Crystal	Space group	System	Theory	Result
Al5Ru3Ti	Imm2	P = 2.5 GPa	PET-OMat-S (machine-learned potential)	V/N 16.7 Å³/atom
barium titanium selenide	P3m1	-	r2SCAN	m_h* (harmonic average over directions) 0.843 m0